Compound  Space group  Case  observed  Method  Remark  Electron affinity [eV]
hexagonal PbZnSSe  P6₃mc  (10-10) surface, 3.4 Å slab  -  DFT-r2SCAN  -  3.7
monoclinic GaTe  C2/m  2D sheet, 2-layer  -  PBE+D3  -  3.6
Bi₂InSbTe₆  -  2D sheet  -  DFT (LDA)  doubtful  5.0
monoclinic ordered GaTe₀.₂₅Se₀.₇₅  Cm  2D sheet, 1 ML  -  PBE+D3  doubtful  3.7
trigonal ordered Cd₀.₅Zn₀.₅O  P3m1  (11-20) surface, 3.4 Å slab  -  HSE06@PBE  -  4.3
KF  Fm-3m  (001) surface, 21.3 Å film  -  PBE+D4  -  0.6
wurtzite GaSb  -  (10-10) surface, 3.8 Å slab  GaSb (zinc blende, F-43m): electron affinity = 4.06 eV  DFT-PBEsol  -  3.8
trigonal WSSe  P-3m1  2D sheet, 1 ML  -  DFT (LDA)  doubtful  3.9
CsKPtCl3Br3  R3m  (11-20) surface, 11.2 Å film  -  DFT-PBE  -  4.9
MoSSe  P-3m1  sheet, 4 layers  -  PBE+D3(BJ)  -  4.6
β-GaSe  P63/mmc  sheet, 1 layer  GaSe (phase not stated): electron affinity = 3.35 eV  SCAN  -  3.7
trigonal Si₃Ge₂Sn  P3m1  (11-20) surface, 4.0 Å thick hydrogen-passivated film  -  DFT-PBE  -  2.9
α-cristobalite-like CO₂  -  (100) surface, 6.0 Å slab  -  DFT-r2SCAN  -  3.5
monoclinic AlNO₄  P2₁  (100) surface, 7.8 Å slab  -  PBE0@PBE  -  4.8
4H-CdI₂  -  2D sheet, 3-layer  -  r2SCAN+D4  -  3.9
ordered GaP₀.₅Sb₀.₅  -  (11-20)-oriented film, around 8 Å in thickness  -  DFT (LDA)  -  4.2
Hf₂SnS₃Se₃  -  Te substitutional on Se (TeSe) (site 3 of 3) in a sheet, sublattice concentration 1/9  -  SCAN  -  5.5
triclinic AuH₄CoO₄  P-1  2D sheet, 2-layer  -  DFT-PBEsol  -  3.1
wurtzite CdO  P6₃mc  (11-20) surface, 5.5 Å slab  -  HSE03  -  4.6
monoclinic Sn₂PtSSe₅  Cm  2D sheet, 2-layer  -  DFT (LDA)  doubtful  4.9
alpha-SnO  P4/nmm  sheet, 1 layer  SnO (P4/nmm): electron affinity = 3.8 eV (printed film about 4 nm thick, UPS)  DFT (LDA)  -  2.7
Mo₄Te₃SSe₄  -  2D sheet  -  HSE06@PBE  doubtful  3.4
CdS  -  (11-20)-oriented film, thickness ~8 Å, Te replacing the outermost S atoms  -  DFT-PBE  -  3.8
trigonal SnO₂  P3₂21  (0001) surface, 8.4 Å slab  SnO2 (P42/mnm): electron affinity = 4.9 eV  DFT-r2SCAN  -  5.3
hexagonal La₂O₃  -  (0001) surface, 12.1 Å slab  La2O3 (P-3m1): electron affinity = 1.9 eV  DFT (LDA)  -  1.9
CuPt-ordered In₀.₅Ga₀.₅As  -  (11-20) surface, 8.3 Å slab  -  PBE+D3(BJ)  -  3.9
monoclinic HfO₂  P2₁/c  (001) surface, 10.6 Å slab  HfO2 (phase not stated): electron affinity = 2.7 eV  DFT-r2SCAN  -  2.7
rock-salt AgCl  -  (001) surface, 16.8 Å slab  AgCl (Fm-3m): electron affinity = 3 eV  DFT (LDA)  -  5.1
orthorhombic Ta₂O₅  Cmmm  (110) surface, 11.0 Å slab  Ta2O5 (phase not stated): electron affinity = 3.3 eV  DFT (LDA)  -  4.5
In4GaAs2Sb3  Cm  (010) surface, 4.4 Å film  -  PBEsol+D3  -  3.5
wurtzite InSb  -  (11-20) surface, 9.4 Å slab  InSb (F-43m): electron affinity = 4.59 eV (300 K)  DFT-PBE  -  3.8
A-type Lu2O3  P-3m1  (0001) surface, 17.2 Å film  Lu2O3 (Ia-3): electron affinity = 2 eV  HSE06@PBE  -  2.3